Simulation summary

ordered Sn₀.₁₂₅Si₀.₈₇₅ (space group No. 6), cell parameters taken from GeSi₇ by HSE → calculated band gap 0.36 eV
KGaSiO4 (space group P63) by GGA-PBEsol → volume per atom 14.8 Å^3/atom
KCdNiF₆ (potassium cadmium nickel fluoride) (space group No. 74) by PBE+U → volume per atom 14.8 Å^3/atom
MoReS2Se2 (space group P3m1), at 4.5 GPa by r²SCAN → calculated band gap 0.00 eV